DFT results

1. Sb1 V1 W1 [No. 139]: r²SCAN net magnetization 0.00 Bohr magnetons per atom
2. As2 Ca8 Ga2 Se7 [No. 164]: r2SCAN+rVV10 net magnetization 0.00 Bohr magnetons per atom
3. BaGa2Te4 [P422]: r2SCAN+rVV10 net magnetization 0.00 Bohr magnetons per atom
4. Cs1 Cu5 P2 Pt1 [No. 123]: PBEsol net magnetization 0.00 Bohr magnetons per atom
5. Au1 Cs1 Ga2 S4 [No. 10]: r2SCAN+rVV10 net magnetization 0.00 Bohr magnetons per atom
6. Bi1 Ir1 Se1 [No. 61]: r2SCAN+rVV10 net magnetization 0.00 Bohr magnetons per atom
7. F7 V1 Zn1 [No. 74]: r2SCAN+rVV10 net magnetization 0.00 Bohr magnetons per atom
8. Ni2 S1 Y2 [No. 166]: PBEsol (remark: the magnetic order is undecided) net magnetization 0.00 Bohr magnetons per atom